First-principles data

1. clean Ir(111), surface Ir atom (bonded to 9 Ir, and to B of the adsorbate; 0.1 Å above the adsorbate-free surface's top heavy atom; one of 2 alike) beside the adsorbed product of the step BCl3 → BCl2* + Cl*, adsorbed at an areal density of 0.98/nm²: r2SCAN+rVV10 (remark: the product may have lower forms) shortest bond length Ir-Ir 2.71 Å, longest bond length Ir-Ir 2.77 Å, bond length Ir-B (to the adsorbate) 2.13 Å